DFT results

Compound; Symmetry; Method; Energy of formation [eV/atom]
hexagonal Au3Ag3Ga2; P-6m2; PBEsol; -0.1
monoclinic TaSi5C3Ge3; Cm; SevenNet-0 (machine-learned potential); 0.1